Formula	Symmetry	Method	Result
B19 MoRh	-	r2SCAN meta-GGA	average Mo vibrational frequency ω$_{av}$ 171 1/cm; average Rh vibrational frequency ω$_{av}$ 181 1/cm
Mg2Al2Se3S2	P-3m1	r2SCAN+rVV10	average Mg vibrational frequency ω$_{av}$ 226 1/cm; average Al vibrational frequency ω$_{av}$ 318 1/cm; average Se vibrational frequency ω$_{av}$ 144 1/cm; average S vibrational frequency ω$_{av}$ 243 1/cm
ordered CdSn$_{0.5}$Si$_{0.5}$As$_{2}$	I-42m, tetragonal	r2SCAN+rVV10	average Cd vibrational frequency ω$_{av}$ 104 1/cm; average Sn vibrational frequency ω$_{av}$ 127 1/cm; average Si vibrational frequency ω$_{av}$ 319 1/cm; average As vibrational frequency ω$_{av}$ 170 1/cm
CuRu$_{2}$(P$_{2}$O$_{7}$)$_{2}$	P-1, triclinic	r2SCAN meta-GGA	first moment of the normalized phonon density of states 500 1/cm; Debye temperature from the mean lattice vibrational frequency 959 K; width of the widest forbidden frequency range between phonon bands 143 1/cm; zero-point energy (ZPE) 92.9 meV atom⁻¹; c$_{V}$(298 K) 0.547 kJ/(kg K)